Calculated properties

Within rev-vdW-DF2, CH3NCH on Rh(111) is found to have a nearest surface Rh distance from adsorbate C of 1.98 Å, a nearest surface Rh distance from adsorbate N of 2.05 Å, a C–H bond length in the adsorbate of 1.10 Å and a maximum C–N bond distance in the adsorbate of 1.47 Å.
the CH3CH adsorbate on the Al/Rh-terminated RhAl(110) facet was studied in rev-vdW-DF2, where its nearest surface Rh distance from adsorbate C equals 2.16 Å, its nearest surface Al distance from adsorbate C equals 2.19 Å, its nearest surface Al distance from adsorbate H equals 1.94 Å, its maximum C–H bond distance in the adsorbate equals 1.14 Å and its d(C–C) in the adsorbate equals 1.52 Å.